Computed values

tetragonal LaCa<sub>3</sub>Si<sub>8</sub> (space group P-4m2, #115) | r²SCAN | intensity reflection coefficient at 450 nm: 44 % | intensity reflection coefficient at 550 nm: 47 % | intensity reflection coefficient at 633 nm: 52 % | intensity reflection coefficient at 650 nm: 53 %
orthorhombic LiSiON (space group Pca2<sub>1</sub>, #29) | r²SCAN shifted to the HSE06 gap | RI (long-wavelength limit): 1.76 | electronic contribution to the dielectric constant: 3.11 | index of refraction at 589 nm: 1.78 | Δn(λ → ∞): 0.045 | birefringence at a wavelength of 589 nm: 0.048 | Abbe value: 62
rhombohedral TaRbCl<sub>6</sub> (space group R-3m, #166) | r²SCAN+rVV10 | Rb 4p orbital occupancy per atom: 6.0 | VBM-referenced center of mass of the occupied Rb 4p partial DOS: -8.97 eV | Ta 5d orbital occupancy per atom: 3.2 | Cl 3p orbital occupancy per atom: 5.4 | VBM-referenced center of mass of the occupied Cl 3p partial DOS: -1.89 eV
tetragonal germanium dioxide (space group I4/m, #87) | r²SCAN | ΔE<sub>hull</sub>: 67 meV/atom | cohesive energy of the solid: 4.94 eV atom⁻¹ | crystal density: 5.10 g/cm³ [experiment: GeO2 (phase not stated): cohesive energy 5.01 eV per atom (heats of formation), density 4.2 g/cm³]